Simulation summary

* a single Ni adatom at a close-packed step of Rh(100): transition-state theory on PBEsol (remark: the same calculation in r2SCAN+rVV10 missed its lab check on barriers) rate per path of hopping on the terrace (25 °C) 0.0062 s⁻¹, rate per path of hopping on the terrace (100 °C) 5.7 s⁻¹, rate per path of hopping on the terrace (250 °C) 14000 s⁻¹, rate per path of hopping on the terrace (400 °C) 1e+06 s⁻¹